HSE06 on r2SCAN geometries gives an O atom (bonded to 4 In; 3.83 Å from the defect) at interstitial H (charge -1; as a hydroxyl; nearest metals Ga at 2.6 Å, Zn at 2.6 Å, Zn at 2.7 Å, In at 3.0 Å and Ga at 3.2 Å) in glassy InGaZnO₄ (remark: such values missed their lab check; a learned potential made the glass; it may ionize in a larger cell; metals trap two of the electrons, and in HSE06 such forms are almost never as stable as charge +1; includes a lasting rearrangement of the glass) a ¹⁷O QCC (C_Q) of -1.77 MHz.